Ga2Ca3N4 (C2/c) / DFT-r2SCAN / mass-specific isochoric heat capacity at 298 K: 0.570 kJ/(kg K)